Computed values

- bare Mo(110) slab, surface Mo atom (bonded to H and 10 Mo; 0.1 Å above the adsorbate-free surface's top heavy atom) beside intact adsorbed acetylacetone (enol), areal coverage of 0.89 per square nanometer: r²SCAN ΔSCF on r²SCAN+rVV10 geometries (remark: its lab check passed, but had no case like this) binding energy Eb of the molybdenum 3d5/2 level with respect to the Fermi energy after calibration to one experimental line 227.77 eV, ΔBE(Mo 3d5/2) vs. the substrate peak -0.12 eV, Mo 3d5/2 initial-state shift vs. the substrate line 0.01 eV, final-state component of the Mo 3d5/2 CLS (referenced to the substrate line) -0.13 eV